r2SCAN meta-GGA gives Ag2Zn in #12 a ρλ along the worst axis of 10.5 ×10⁻¹⁶ Ω m². r2SCAN meta-GGA predicts that ZrFe4Si2 in #58 has a ρλ along the worst axis of 18.3 ×10⁻¹⁶ Ω m² and a transport spin polarization of 39 %. r2SCAN meta-GGA gives YCu9Ag2 in #166 a ρλ along the worst axis of 15.9 ×10⁻¹⁶ Ω m². r2SCAN meta-GGA predicts that HfGa2 in #141 has a ρλ along the worst axis of 28.0 ×10⁻¹⁶ Ω m². r2SCAN meta-GGA predicts that Ti3VGa2 in #65 has a ρλ along the worst axis of 18.8 ×10⁻¹⁶ Ω m² and a transport spin polarization of -15 %. r2SCAN meta-GGA gives La4Pt2In in #55 a ρλ along the worst axis of 39.1 ×10⁻¹⁶ Ω m² and a transport spin polarization of 3 %. r2SCAN meta-GGA predicts that Mg6AuGa2 in P-62m has a ρλ along the worst axis of 17.4 ×10⁻¹⁶ Ω m². r2SCAN meta-GGA predicts that Pd4GaBi in #53 has a ρλ along the worst axis of 18.3 ×10⁻¹⁶ Ω m².